DFT results

* Ca2YGaO (P4/mmm): r²SCAN O quadrupolar coupling constant C<sub>Q</sub> (absolute value) 0.916 MHz, highest NQR transition frequency for O 0.275 MHz
* KInZrF6 (P-31c): HSE06 calculated smallest direct band-gap energy E<sub>g</sub>,dir 4.31 eV, calculated band gap including spin-orbit coupling 4.29 eV
* tetragonal CuO<sub>6</sub>RuSr<sub>2</sub> (I4/m): HSE06 calculated electronic band gap 0.84 eV
* triclinic Br<sub>8</sub>Cu<sub>2</sub>KTc (P-1): r²SCAN+rVV10 calculated electronic band gap 0.33 eV
* monoclinic CeHo<sub>2</sub>K<sub>3</sub>S<sub>6</sub> (C2/m): r²SCAN+rVV10 ΔH<sub>f</sub> -2.18 eV atom⁻¹
* Li2Al2Si3O10·2H2O (Fdd2): r²SCAN mean net atomic charge of Li from Bader analysis 0.92 e, mean net atomic charge of Al from Bader analysis 2.58 e, mean net atomic charge of H from Bader analysis 0.62 e, mean net atomic charge of Si from Bader analysis 3.34 e, mean net atomic charge of O from Bader analysis -1.62 e
* tetragonal Ga<sub>3</sub>Ir<sub>4</sub>Sc (P4/mmm): r²SCAN 3d orbital population per Sc atom (occupied states) 1.9, centre of gravity of the occupied Sc 3d states with respect to the Fermi energy -3.37 eV, 5d orbital population per Ir atom (occupied states) 8.1, centre of gravity of the occupied Ir 5d states with respect to the Fermi energy -3.28 eV, 4s orbital population per Ga atom (occupied states) 1.0, centre of gravity of the occupied Ga 4s states with respect to the Fermi energy -8.32 eV
* monoclinic B<sub>5</sub>O<sub>10</sub>Rb<sub>3</sub>Zn (P2<sub>1</sub>/c): r²SCAN m<sub>h</sub>* along b 14 m₀
* PbGeS3 (P21/c): r²SCAN+rVV10 nearest-neighbour Ge–S distance 2.19 Å, nearest-neighbour Pb–S distance 2.77 Å
* Ti6ZnSb2 (P-62m): r²SCAN ΔH<sub>f</sub> -0.42 eV atom⁻¹
* cubic ordered Cs<sub>0.875</sub>Na<sub>0.125</sub>Si (Pa-3): r²SCAN V/N 39.0 Å³ per atom
* monoclinic Ga<sub>5</sub>Ni<sub>2</sub>Ti<sub>4</sub> (P2/m): r²SCAN mean net atomic charge of Ti from Bader analysis 1.24 e, mean net atomic charge of Ni from Bader analysis -1.05 e, mean net atomic charge of Ga from Bader analysis -0.58 e
* tetragonal FeMn<sub>2</sub>V<sub>3</sub> (P4/mmm): r²SCAN unscreened Drude plasma frequency ħω_p 4.62 eV, ħω of the lowest plasmon 15.61 eV, solar absorptance of an opaque sample 45 %, daylight transmission at 10 nm thickness 23 %, energy width ΔE of the hyperbolic window 0.00 eV, mean imaginary part of the interband dielectric function from 800 to 2500 nm 29
* tetragonal Ni<sub>2</sub>SnZr<sub>2</sub> (P4/mbm): r²SCAN perceptual lightness L* 78, redness (a*) -1, CIELAB b* 0.00, CIELAB chroma C* 1
* Pt2PdAl (P4/mbm): r²SCAN volume-specific absorption cross-section σ<sub>abs</sub>/V of a small sphere in H₂O (400–700 nm) 14 μm²/μm³, volume-specific absorption cross-section σ<sub>abs</sub>/V of a small sphere in H₂O (700–1350 nm) 4.6 μm²/μm³
* monoclinic AsIrP (P2<sub>1</sub>/c): r²SCAN electron density-of-states effective mass 0.94 m₀, effective density of states for electrons at T = 300 K 2.3e+19 per cm³, energy of the next conduction band above the lowest one 1.01 eV, effective hole mass 0.41 m₀, hole DOS mass m<sub>dh</sub> 0.50 m₀, N<sub>v</sub> at 300 K 8.9e+18 per cm³
* Gd3ZnO (Pm-3m): r²SCAN average atomic basin volume of gadolinium from Bader analysis 21.4 Å^3, average atomic basin volume of zinc from Bader analysis 33.1 Å^3, average atomic basin volume of oxygen from Bader analysis 11.7 Å^3
* orthorhombic MgSb<sub>2</sub> (Immm): r²SCAN+rVV10 real part ε<sub>1</sub> of the complex permittivity for 633 nm light -7.9, imaginary dielectric function ε<sub>2</sub>(633 nm) 30
* tetragonal Si<sub>2</sub>Ti<sub>3</sub> (P4/mbm): r²SCAN orbital-resolved DOS at E<sub>F</sub> for Ti 3d (eV⁻¹ per Ti atom) 1.09, orbital-resolved DOS at E<sub>F</sub> for Si 3p (eV⁻¹ per Si atom) 0.11
* cubic Ag<sub>3</sub>F<sub>12</sub>Li<sub>4</sub>Sr (Im-3): r²SCAN average spin moment per Ag atom including induced moments 1 Bohr magnetons
* La4N3F (Cmmm): r²SCAN 5d orbital population per La atom (occupied states) 1.6, centre of gravity of the occupied La 5d states with respect to the Fermi energy -2.47 eV, 4f orbital population per La atom (occupied states) 0.2, centre of gravity of the occupied La 4f states with respect to the Fermi energy -2.39 eV, 2p orbital population per N atom (occupied states) 3.9, centre of gravity of the occupied N 2p states with respect to the Fermi energy -2.86 eV
* Pd5InSe2 (I4/mmm): r²SCAN+rVV10 Drude plasma frequency 2.85 eV, root-mean-square Fermi velocity 3.62 ×10⁵ m/s, electrical resistivity times electron MFP 23.5 ×10⁻¹⁶ Ω m², min. plasma freq. 1.72 eV, highest plasma frequency ω<sub>p</sub> in any direction 3.28 eV, ρ × λ (best axis) 18.1 ×10⁻¹⁶ Ω m²
* monoclinic F<sub>2</sub>HPS (P2<sub>1</sub>/c): r²SCAN+rVV10 bulk-to-shear modulus ratio 1.59, longitudinal elastic wave velocity (v<sub>l</sub>) 2.93 km/s, transverse elastic wave velocity v<sub>t</sub> 1.72 km/s, Debye sound velocity v<sub>D</sub> 1.90 km/s, Θ<sub>D</sub> 226 K, amorphous limit of the lattice thermal conductivity 0.56 W m⁻¹ K⁻¹
* monoclinic Au<sub>8</sub>Sn<sub>3</sub> (C2/m): r²SCAN density of states at the Fermi energy 0.28 per eV per atom
* orthorhombic In<sub>2</sub>O<sub>8</sub>PaTa (Cmmm): r²SCAN V/N 13.2 Å³ per atom
* YMg30CoO32 (P4/mmm): r²SCAN+U shifted to the HSE06 gap calculated absorption onset energy minus bandgap 1.56 eV, threshold energy for direct absorption of 10 per micrometer 6.29 eV, α<sub>direct</sub> at λ = 589 nm 0.00 per μm, photovoltaic efficiency limit of a 0.5 μm film from direct optical transitions 0.2 %
* monoclinic Ge<sub>2</sub>LiO<sub>6</sub>Y (C2/c): r²SCAN 4d orbital population per Y atom (occupied states) 1.1, VBM-referenced center of mass of the occupied Y 4d partial DOS -2.36 eV, 4s orbital population per Ge atom (occupied states) 0.5, VBM-referenced center of mass of the occupied Ge 4s partial DOS -6.85 eV, 4p orbital population per Ge atom (occupied states) 1.0, VBM-referenced center of mass of the occupied Ge 4p partial DOS -3.59 eV
* cubic gadolinium iridate (Fd-3m): r²SCAN principal EFG component V<sub>zz</sub> at the Gd site -23.3 ×10²¹ V/m², EFG asymmetry parameter η at the Gd site 0.00, Gd quadrupolar coupling constant C<sub>Q</sub> (absolute value) 715 MHz, highest NQR transition frequency for Gd 358 MHz
* triclinic lanthanum dimolybdate (P1): r²SCAN elastic stiffness C24 1.5 GPa, elastic stiffness C25 -5.3 GPa, elastic stiffness C26 -0.3 GPa, elastic stiffness C34 9.5 GPa, elastic stiffness C35 -3.4 GPa, elastic stiffness C36 -1.2 GPa
* orthorhombic AuMgSc (Pnma): r²SCAN 3d orbital population per Sc atom (occupied states) 2.1, centre of gravity of the occupied Sc 3d states with respect to the Fermi energy -1.89 eV, 5d orbital population per Au atom (occupied states) 9.6, centre of gravity of the occupied Au 5d states with respect to the Fermi energy -5.17 eV
* tetragonal BaGeOSr<sub>2</sub> (P4/mmm): r²SCAN+rVV10 density of states at the Fermi energy 0.015 per eV per atom
* monoclinic Ag<sub>2</sub>MnSe<sub>6</sub>V<sub>2</sub> (C2/m): r²SCAN density ρ 5.48 g/cm^3